Simulation summary

iron(II) tantalate (P42/mnm), (100) surface plane, film thickness 7.2 Å by PBEsol → mean distance to the closest neighbouring atom 1.911 Å, slab thickness between the outermost nuclei 6.892 Å, separation of the closest pair of atoms 1.851 Å
Ca1 Sb2 Zn2 (P-3m1), (11-20) surface plane, film thickness 4.4 Å by PBEsol → mean distance to the closest neighbouring atom 2.718 Å, slab thickness between the outermost nuclei 2.778 Å, separation of the closest pair of atoms 2.621 Å